r2SCAN meta-GGA predicts that lanthanum diffusing by the vacancy mechanism in TiAl3 (I4/mmm, no. 139) (substituting for Al, as a complex with a vacant Al site) has a magnetic moment of La in the lowest-energy state of 0.29 μ_B, a ground-state relaxation volume of 12.1 Å3, a d_min(La-Ti) in the lowest-energy configuration of 2.70 Å and a d_min(La-Al) in the lowest-energy configuration of 2.93 Å.